r²SCAN on HSE06 geometries gives Li on Zn's site in InGaZnO4 in P2/m (Ga and Zn ordered in rows, charge 0, spin 1/2, about C1 symmetry) a net unpaired spin on all gallium atoms combined of -0.02 electrons, a net unpaired spin on all indium atoms combined of 0.00 electrons, a net unpaired spin on all lithium atoms combined of -0.01 electrons, a net unpaired spin on all oxygen atoms combined of 1.01 electrons and a net unpaired spin on all zinc atoms combined of 0.01 electrons.